Rh_Pt in Pt(111) (site depth 4.6 Å) | r2SCAN+rVV10 on rescaled rev-vdW-DF2 geometries (remark: the same calculation in rev-vdW-DF2 missed its lab check on pure metals) | substitution energy (Rh taken from solid Rh, Pt returned to solid Pt): -0.07 eV
iodine replacing one aluminum atom in the outermost layer of the (110) surface of RuAl terminated by aluminum and ruthenium, I moves off-site on relaxation | BEEF-vdW on rescaled rev-vdW-DF2 geometries (remark: the same calculation in rev-vdW-DF2 missed its lab check on pure metals) | substitution energy (I taken from gaseous HI minus ½ H2, Al returned to solid Al): 0.41 eV | segregation energy (from the like site 4.2 Å deep, negative if this site is favored): -2.95 eV